Simulation summary

Q: What does r²SCAN give for Ce₂ZrS₅ [Pnma, No. 62]?
A: The average partial charge on cerium by Bader partitioning is 1.89 e, the average partial charge on zirconium by Bader partitioning is 2.19 e and the average partial charge on sulfur by Bader partitioning is -1.19 e.

Task: estimate the r²SCAN result for VMo₂Ir₃ [Pmmm, No. 47].
Answer: average partial charge on vanadium by Bader partitioning 1.17 e, average partial charge on molybdenum by Bader partitioning 0.85 e and average partial charge on iridium by Bader partitioning -0.95 e

Q: What does r²SCAN give for V₄CoAuC₂ [P6̄m2, No. 187]?
A: The average partial charge on vanadium by Bader partitioning is 1.27 e, the average partial charge on cobalt by Bader partitioning is -0.68 e, the average partial charge on gold by Bader partitioning is -0.83 e and the average partial charge on carbon by Bader partitioning is -1.78 e.

Task: estimate the r²SCAN result for Ir5PdAl6 [Cmmm].
Answer: average partial charge on iridium by Bader partitioning -2.41 e, average partial charge on palladium by Bader partitioning -1.40 e and average partial charge on aluminum by Bader partitioning 2.24 e

Task: estimate the r²SCAN result for AgZn [Cmcm, No. 63].
Answer: average partial charge on silver by Bader partitioning -0.19 e and average partial charge on zinc by Bader partitioning 0.19 e

Q: What does r²SCAN give for Gd₄GeO₈ [Pnma, No. 62]?
A: The average partial charge on gadolinium by Bader partitioning is 2.15 e, the average partial charge on germanium by Bader partitioning is 2.38 e and the average partial charge on oxygen by Bader partitioning is -1.37 e.

Q: What does r²SCAN give for LaAg₂In [P6₃/mmc, No. 194]?
A: The average partial charge on lanthanum by Bader partitioning is 1.49 e, the average partial charge on silver by Bader partitioning is -0.68 e and the average partial charge on indium by Bader partitioning is -0.12 e.

Task: estimate the r²SCAN result for KNaLi2(SO4)2 [P212121].
Answer: average partial charge on potassium by Bader partitioning 0.89 e, average partial charge on sodium by Bader partitioning 0.91 e, average partial charge on lithium by Bader partitioning 0.91 e, average partial charge on sulfur by Bader partitioning 4.08 e and average partial charge on oxygen by Bader partitioning -1.47 e

Q: What does r2SCAN+rVV10 give for C₁₃H₇Cl₂FO₂ [P2₁, No. 4]?
A: The average partial charge on carbon by Bader partitioning is 0.22 e, the average partial charge on hydrogen by Bader partitioning is 0.10 e, the average partial charge on oxygen by Bader partitioning is -1.20 e, the average partial charge on chlorine by Bader partitioning is -0.24 e and the average partial charge on fluorine by Bader partitioning is -0.68 e.

Q: What does r²SCAN give for Sr₅Ag₄Zn [P4/mmm, No. 123]?
A: The average partial charge on strontium by Bader partitioning is 1.28 e, the average partial charge on silver by Bader partitioning is -1.28 e and the average partial charge on zinc by Bader partitioning is -1.25 e.

Q: What does r²SCAN give for Ca₃ScMg₄ [P4/mmm, No. 123]?
A: The average partial charge on calcium by Bader partitioning is 1.19 e, the average partial charge on scandium by Bader partitioning is 0.78 e and the average partial charge on magnesium by Bader partitioning is -1.09 e.

Task: estimate the r²SCAN result for Sr₂PdZn₇ [P4̄m2, No. 115].
Answer: average partial charge on strontium by Bader partitioning 1.38 e, average partial charge on palladium by Bader partitioning -0.82 e and average partial charge on zinc by Bader partitioning -0.28 e

Q: What does r²SCAN give for Gd3PdAl3Ge2 [P-62m]?
A: The average partial charge on gadolinium by Bader partitioning is 1.41 e, the average partial charge on palladium by Bader partitioning is -2.66 e, the average partial charge on aluminum by Bader partitioning is 0.82 e and the average partial charge on germanium by Bader partitioning is -2.02 e.

Task: estimate the r²SCAN result for La₃IrPt₂Sn₃ [P6̄2m, No. 189].
Answer: average partial charge on lanthanum by Bader partitioning 1.52 e, average partial charge on iridium by Bader partitioning -1.46 e, average partial charge on platinum by Bader partitioning -1.56 e and average partial charge on tin by Bader partitioning 0.01 e

Q: What does r²SCAN give for Pd8PTe2 [C2/m]?
A: The average partial charge on palladium by Bader partitioning is -0.08 e, the average partial charge on phosphorus by Bader partitioning is 0.14 e and the average partial charge on tellurium by Bader partitioning is 0.25 e.

Q: What does r2SCAN+rVV10 give for Ge2As2Se5 [P-3m1]?
A: The average partial charge on germanium by Bader partitioning is 0.72 e, the average partial charge on arsenic by Bader partitioning is 0.60 e and the average partial charge on selenium by Bader partitioning is -0.53 e.

Q: What does r²SCAN give for MgGaSn [I4mm, No. 107]?
A: The average partial charge on magnesium by Bader partitioning is 1.45 e, the average partial charge on gallium by Bader partitioning is -0.81 e and the average partial charge on tin by Bader partitioning is -0.63 e.

Q: What does r2SCAN+rVV10 give for CaMnTe₂ [P3̄m1, No. 164]?
A: The average partial charge on calcium by Bader partitioning is 1.44 e, the average partial charge on manganese by Bader partitioning is 1.03 e and the average partial charge on tellurium by Bader partitioning is -1.24 e.

Q: What does r2SCAN+rVV10 give for La₂H₂ICl₃ [P3m1, No. 156]?
A: The average partial charge on lanthanum by Bader partitioning is 1.96 e, the average partial charge on hydrogen by Bader partitioning is -0.60 e, the average partial charge on iodine by Bader partitioning is -0.58 e and the average partial charge on chlorine by Bader partitioning is -0.72 e.

Q: What does r2SCAN+rVV10 give for ordered Y₃SiTe₀.₅Se₁.₅ [C2/m, No. 12]?
A: The average partial charge on yttrium by Bader partitioning is 1.72 e, the average partial charge on silicon by Bader partitioning is -2.16 e, the average partial charge on tellurium by Bader partitioning is -1.44 e and the average partial charge on selenium by Bader partitioning is -1.53 e.

Task: estimate the r²SCAN result for Rh₂Pd₃Pt₃ [Pmmm, No. 47].
Answer: average partial charge on rhodium by Bader partitioning 0.20 e, average partial charge on palladium by Bader partitioning 0.07 e and average partial charge on platinum by Bader partitioning -0.20 e

Q: What does r²SCAN give for SmAgAs₂ [Pnma, No. 62]?
A: The average partial charge on samarium by Bader partitioning is 1.66 e, the average partial charge on silver by Bader partitioning is 0.01 e and the average partial charge on arsenic by Bader partitioning is -0.83 e.

Task: estimate the r²SCAN result for Sr₂ZrIrO₆ [P2₁/c, No. 14].
Answer: average partial charge on strontium by Bader partitioning 1.63 e, average partial charge on zirconium by Bader partitioning 2.58 e, average partial charge on iridium by Bader partitioning 1.80 e and average partial charge on oxygen by Bader partitioning -1.27 e

Q: What does r2SCAN+U give for CrSiO3 [C2/c]?
A: The average partial charge on chromium by Bader partitioning is 1.52 e, the average partial charge on silicon by Bader partitioning is 3.33 e and the average partial charge on oxygen by Bader partitioning is -1.62 e.

Q: What does r2SCAN+rVV10 give for NaHgScBr₆ [P3̄1c, No. 163]?
A: The average partial charge on sodium by Bader partitioning is 0.88 e, the average partial charge on mercury by Bader partitioning is 0.80 e, the average partial charge on scandium by Bader partitioning is 1.94 e and the average partial charge on bromine by Bader partitioning is -0.60 e.

Task: estimate the r2SCAN+U result for SrFeSi₄O₁₀ [P4/ncc, No. 130].
Answer: average partial charge on strontium by Bader partitioning 1.69 e, average partial charge on iron by Bader partitioning 1.47 e, average partial charge on silicon by Bader partitioning 3.35 e and average partial charge on oxygen by Bader partitioning -1.66 e

Task: estimate the r2SCAN+rVV10 result for MnV₂Te₆ [C2/m, No. 12].
Answer: average partial charge on manganese by Bader partitioning 0.82 e, average partial charge on vanadium by Bader partitioning 1.13 e and average partial charge on tellurium by Bader partitioning -0.51 e

Task: estimate the r2SCAN+U+rVV10 result for NaMoCl₆ [P4₂/m, No. 84].
Answer: average partial charge on sodium by Bader partitioning 0.89 e, average partial charge on molybdenum by Bader partitioning 2.18 e and average partial charge on chlorine by Bader partitioning -0.51 e

Task: estimate the r²SCAN result for NaPt2Ga2 [P4/mbm].
Answer: average partial charge on sodium by Bader partitioning 0.81 e, average partial charge on platinum by Bader partitioning -1.05 e and average partial charge on gallium by Bader partitioning 0.65 e

Task: estimate the r²SCAN result for Y₂AuC [P6₃/mmc, No. 194].
Answer: average partial charge on yttrium by Bader partitioning 1.76 e, average partial charge on gold by Bader partitioning -1.26 e and average partial charge on carbon by Bader partitioning -2.27 e

Task: estimate the r2SCAN+rVV10 result for LiC₃O₃N₃H₃Cl [R3m, No. 160].
Answer: average partial charge on lithium by Bader partitioning 0.91 e, average partial charge on carbon by Bader partitioning 2.05 e, average partial charge on oxygen by Bader partitioning -1.29 e, average partial charge on nitrogen by Bader partitioning -1.33 e, average partial charge on hydrogen by Bader partitioning 0.52 e and average partial charge on chlorine by Bader partitioning -0.77 e

Q: What does r²SCAN give for YScCTe [P63mc]?
A: The average partial charge on yttrium by Bader partitioning is 1.79 e, the average partial charge on scandium by Bader partitioning is 1.71 e, the average partial charge on carbon by Bader partitioning is -2.25 e and the average partial charge on tellurium by Bader partitioning is -1.25 e.